First-principles data

When ordered Ge0.75Si0.25O2 in Cmmm (temperature: 300) is calculated with r²SCAN+rVV10, the r2SCAN Boltzmann-transport lattice thermal conductivity κ_l along the best-conducting direction at room temperature is 49.76 W/m-K, the average LTC at room temperature excluding isotope scattering, from r2SCAN Boltzmann transport calculations is 43.04 W/m-K, the Γ_4ph/Γ_total of heat-carrying phonons at room temperature (r2SCAN, BTE) is 2.0 %, the phonon mean free path at 50% cumulative lattice thermal conductivity at room temperature (BTE, r2SCAN) is 72.5 nm, the phononic thermal conductivity κ_ph parallel to the crystallographic a axis at room temperature from the BTE at the r2SCAN level is 34.91 W/m-K and the r2SCAN lattice thermal conductivity κ_L in the b direction at room temperature from the phonon Boltzmann equation is 38.33 W/m-K.
We ran DFT-r2SCAN on Cd4In6Sb12Te in I-43m (temperature: 300) and found that its r2SCAN Boltzmann-transport lattice thermal conductivity κ_l along the best-conducting direction at room temperature is 2.83 W/m-K, its average LTC at room temperature excluding isotope scattering, from r2SCAN Boltzmann transport calculations is 2.85 W/m-K, its Γ_4ph/Γ_total of heat-carrying phonons at room temperature (r2SCAN, BTE) is 11.6 %, its phonon mean free path at 50% cumulative lattice thermal conductivity at room temperature (BTE, r2SCAN) is 175.2 nm, its phononic thermal conductivity κ_ph parallel to the crystallographic a axis at room temperature from the BTE at the r2SCAN level is 2.83 W/m-K and its r2SCAN lattice thermal conductivity κ_L in the b direction at room temperature from the phonon Boltzmann equation is 2.83 W/m-K.